DFT results

ZB indium phosphide, niobium at the indium position (NbIn), uncharged, 2 unpaired e⁻; HSE (remark: from a small supercell, whose images affect the defect strongly); separation between the niobium atom and each of its 4 nearest phosphorus atoms 2.48 Å; Nb–P stretching force constant for the 4 nearest P neighbors 7.4 eV/Å²